According to HSE06+D3, Cd1 Cu2 Ge1 S1 Te3 (space group Cm, monoclinic) has a cell volume per atom of 25.1 Å³ per atom.

At the r2SCAN level, Mg3 O8 Ta2 (space group C2/c, monoclinic) shows an ε_elec from r2SCAN of 3.46.